Simulation summary

## cyclo[C(C(C)(CH$_3$))CHCHC(C)CHCH](ads) + O(ads) → cyclo[C(C(C)(CH$_3$))CHCC(C)CHCH](ads) + OH(ads) on Ru(10$\bar{1}$1)
rev-vdW-DF2 results
remark: this method missed its lab check
activation energy E$_a$ (reference: reactants adsorbed separately): 1.64 eV

## the reaction acac* + HI* → Hacac* + I* on Mo(110), Hacac: acetylacetone (enol), acac: acetylacetonate
rev-vdW-DF2 results
remark: this method missed its lab check
activation energy E$_a$ (reference: reactants adsorbed separately): 0.07 eV

## step in which adsorbed Rh(CH$_2$CHCH$_2$)$_2$ and adsorbed H react to give adsorbed Rh(CH$_2$CHCH$_2$) and adsorbed CH$_3$CHCH$_2$ on Rh(111)
r²SCAN+rVV10//rev-vdW-DF2 results
remark: the same calculation in rev-vdW-DF2 missed its lab check; the saddle is only one stage's, and another may be higher; DFT didn't follow the whole path; the slab's lower magnetic state isn't used
activation energy E$_a$ (reference: reactants adsorbed separately): 0.99 eV

## H*-assisted removal of one ligand from Ir(acac)2* as Hacac* to leave Ir(acac)* on Ir(111), Hacac: acetylacetone (enol), acac: acetylacetonate
RPBE//rev-vdW-DF2 results
remark: the saddle is only one stage's, and another may be higher; the barrier may be too low, as DFT didn't follow the whole path; DFT didn't follow the whole path
activation energy E$_a$ (reference: reactants adsorbed separately): 0.92 eV